Be3BN3 (space group R3m) by DFT-HSE06 → calculated direct gap E$_{g}$^dir 7.54 eV